{"compound": "WGe₂ (tungsten germanide)", "space_group": "I4/mmm, #139", "method": "PBEsol", "electronic density of states near the Fermi level (within about 0.2 eV) [states/eV per atom]": 0.304, "⟨v_F⟩ [10⁵ m/s]": 4.589}
{"compound": "hcp Mg", "space_group": "P63/mmc", "method": "PBE", "electronic density of states near the Fermi level (within about 0.2 eV) [states/eV per atom]": 0.377, "⟨v_F⟩ [10⁵ m/s]": 9.952}
{"compound": "FeF₂ (iron fluoride)", "space_group": "P4₂/mnm, #136", "system": "(001) face, thickness t = 4.2 Å", "method": "PBE", "remark": "not the ground state", "electronic density of states near the Fermi level (within about 0.2 eV) [states/eV per atom]": 0.711, "spin polarisation in the vicinity of the Fermi level [%]": -100, "maximum atom-resolved spin moment [μB]": 3.783}
{"compound": "Si3C", "system": "(11-20) film, about 8 Å thick, with Ge for the outermost Si", "method": "revPBE", "electronic density of states near the Fermi level (within about 0.2 eV) [states/eV per atom]": 0.260}
{"compound": "Si3GeSn2", "space_group": "P3m1", "method": "PBEsol", "remark": "doubtful", "electronic density of states near the Fermi level (within about 0.2 eV) [states/eV per atom]": 0.024}
{"compound": "intermetallic Co₃Cu", "space_group": "I4/mmm, #139", "system": "(100) face, thickness t = 3.5 Å", "method": "revPBE", "electronic density of states near the Fermi level (within about 0.2 eV) [states/eV per atom]": 1.194, "spin polarisation in the vicinity of the Fermi level [%]": -69.58, "maximum atom-resolved spin moment [μB]": 1.793}
{"compound": "Pd₂GaSb (palladium gallium antimonide)", "system": "thin film exposing the (100) face, ~7 Å thick, indexed on the ordered crystal's axes, outermost Sb replaced by Bi", "method": "PBEsol", "electronic density of states near the Fermi level (within about 0.2 eV) [states/eV per atom]": 0.414}
{"compound": "HfTiCSi", "space_group": "Pmc21", "system": "(010) surface, 9.6 Å film", "method": "r2SCAN", "electronic density of states near the Fermi level (within about 0.2 eV) [states/eV per atom]": 0.451}
{"compound": "ordered Hf₀.₅Ti₀.₅Ge₀.₅Si₁.₅", "space_group": "C2, #5", "system": "(100) face, thickness t = 6.5 Å", "method": "PBE", "electronic density of states near the Fermi level (within about 0.2 eV) [states/eV per atom]": 0.554}
{"compound": "AlSb (aluminum antimonide)", "space_group": "I-4m2, #119", "system": "(100) face, thickness t = 13.7 Å", "method": "PW91", "electronic density of states near the Fermi level (within about 0.2 eV) [states/eV per atom]": 0.403}
{"compound": "intermetallic Y₃Al₂", "space_group": "P4₂/mnm, #136", "system": "(100) face, thickness t = 16.5 Å", "method": "PBE", "electronic density of states near the Fermi level (within about 0.2 eV) [states/eV per atom]": 1.143}
{"compound": "Fe", "system": "(111) film, about 7 Å thick, with Co for the outermost Fe", "method": "PBEsol", "electronic density of states near the Fermi level (within about 0.2 eV) [states/eV per atom]": 1.107, "spin polarisation in the vicinity of the Fermi level [%]": -10.84, "maximum atom-resolved spin moment [μB]": 2.504}
{"compound": "fluorite-type LuH₂", "system": "(110) face, thickness t = 3.5 Å", "method": "PBEsol", "electronic density of states near the Fermi level (within about 0.2 eV) [states/eV per atom]": 0.276}
{"compound": "KFe₂As₂ (potassium iron arsenide)", "space_group": "I4/mmm, #139", "system": "(101) face, thickness t = 3.6 Å", "method": "PBE", "electronic density of states near the Fermi level (within about 0.2 eV) [states/eV per atom]": 0.663, "spin polarisation in the vicinity of the Fermi level [%]": -74.47, "maximum atom-resolved spin moment [μB]": 2.094}
{"compound": "CoNiGeSi", "space_group": "Pmc21", "system": "(010) surface, 11.6 Å film", "method": "PBEsol", "electronic density of states near the Fermi level (within about 0.2 eV) [states/eV per atom]": 0.371}
{"compound": "Hf₃As₂S₃", "space_group": "P-62m, #189", "method": "r2SCAN", "electronic density of states near the Fermi level (within about 0.2 eV) [states/eV per atom]": 0.129}
{"compound": "VNbC₂ (vanadium niobium carbide)", "space_group": "P-6m2, #187", "system": "(11-20) face, thickness t = 4.5 Å", "method": "r2SCAN", "electronic density of states near the Fermi level (within about 0.2 eV) [states/eV per atom]": 0.684}
{"compound": "La3Pb7", "space_group": "Cmmm", "system": "(010) surface, 13.0 Å film", "method": "LDA", "remark": "doubtful", "electronic density of states near the Fermi level (within about 0.2 eV) [states/eV per atom]": 0.488}
{"compound": "MgAgAs-type YAuPb", "method": "PBEsol", "electronic density of states near the Fermi level (within about 0.2 eV) [states/eV per atom]": 0.082}
{"compound": "InSbTe₃", "space_group": "R3m, #160", "system": "ultrathin sheet, layer count 2", "method": "LDA", "remark": "doubtful", "electronic density of states near the Fermi level (within about 0.2 eV) [states/eV per atom]": 0.121}
{"compound": "WSi₂ (tungsten silicide)", "system": "thin film exposing the (001) face, about 12 Å thick, with germanium in place of the outermost silicon", "method": "PBE", "electronic density of states near the Fermi level (within about 0.2 eV) [states/eV per atom]": 0.609}
{"compound": "intermetallic PtGa", "system": "thin film exposing the (110) face, about 10 Å thick, with germanium in place of the outermost gallium", "method": "PBE", "electronic density of states near the Fermi level (within about 0.2 eV) [states/eV per atom]": 0.390}
{"compound": "intermetallic MnFe₂Ni₃", "space_group": "Pmmm, #47", "system": "(110) face, thickness t = 8.1 Å", "method": "r2SCAN", "electronic density of states near the Fermi level (within about 0.2 eV) [states/eV per atom]": 0.689, "spin polarisation in the vicinity of the Fermi level [%]": -51.35, "maximum atom-resolved spin moment [μB]": 3.836}
{"compound": "SrGa2Al2", "space_group": "C2/m", "system": "(010) surface, 6.6 Å film", "method": "PBE", "remark": "doubtful", "electronic density of states near the Fermi level (within about 0.2 eV) [states/eV per atom]": 0.551}